Computed values

Task: estimate the LDA result for a two-dimensional structure of Ga<sub>6</sub>TeSe<sub>5</sub> (remark: doubtful: it includes the strain energy of another functional's geometry).
Answer: mixing energy relative to isostructural GaSe and GaTe sheets 5.887 meV per atom